Calculations on monoclinic NaAcSiSe₄ (No. 11) with r²SCAN+rVV10 yield an E_f of -1.42 eV/atom.

Calculations on rhombohedral titanium molybdenum carbide (TiMoC₂) (No. 166) with r²SCAN yield an E_f of -0.52 eV/atom.

Calculations on cubic Zr-Pd-Ga compound Zr₆Pd₇Ga₁₆ (No. 225) with r²SCAN yield an E_f of -0.63 eV/atom.

Calculations on tetragonal calcium rhodium antimonide (Ca₅Rh₂Sb) (No. 140) with r²SCAN yield an E_f of -0.64 eV/atom.